- FeCo$_{2}$Pt$_{5}$Ni$_{2}$(110) (P4/mmm, tetragonal), 3.8 Å thick film: DFT-PBEsol work function φ 5.34 eV
- Ti3V2C5 (C2/m), (010) surface, 4.2 Å film: DFT-PBEsol work function φ 3.88 eV
- AlBiS$_{2}$(001) (P2/c, monoclinic), 11.8 Å thick film: DFT-PBEsol (remark: doubtful) work function φ 4.42 eV
- FeNi6 (I4/mmm), (100) surface, 6.1 Å film: DFT-PBEsol work function φ 4.57 eV
- CaMgLa2 (P4mm), (110) surface, 13.0 Å film: DFT-HSE06 work function φ 2.82 eV
- SrCa$_{2}$Zn$_{2}$(100) (Cmmm, orthorhombic), 4.4 Å thick film: DFT-r2SCAN work function φ 2.74 eV
- Co$_{3}$B(100) (Pnma, orthorhombic), 5.1 Å thick film: DFT-r2SCAN work function φ 4.45 eV
- IrRh$_{4}$, (110) thin film, parent-cubic {210} orientation, thickness of about 8 Å, with replacement of the outermost rhodium by cobalt: mBEEF work function φ 4.60 eV
- HfTaSe$_{2}$Te$_{2}$ (C2/m, monoclinic), free-standing 2D crystal, 1L: r2SCAN+D3(BJ) (remark: doubtful) work function φ 4.79 eV
- VSnO4 (I41md), (110) surface, 4.6 Å film: GAM work function φ 5.47 eV
- CaRuCuSi$_{2}$(100) (I$\bar{4}$m2, tetragonal), 6.0 Å thick film: HSE03 work function φ 3.95 eV
- ScHfIr2 (P4/mmm), (110) surface, 8.8 Å film: HISS work function φ 4.37 eV
- Au$_{3}$Ag$_{3}$Al$_{2}$(10$\bar{1}$0) (P$\bar{6}$2m, hexagonal), 12.5 Å thick film: DFT-PBEsol work function φ 4.68 eV
- K2N2Cl (C2/m), (010) surface, 10.5 Å film: DFT-r2SCAN work function φ 1.56 eV
- Mn5Rh (P-62m), (10-10) surface, 3.8 Å film: DFT-PBEsol (remark: doubtful: the cells may differ in a second way, such as a distortion that only some of them made, so their differences needn't come from the stated change) work function φ 3.68 eV
- Rh$_{5}$Pd(110) (P4/mmm, tetragonal), 5.7 Å thick film: optPBE-vdW work function φ 5.18 eV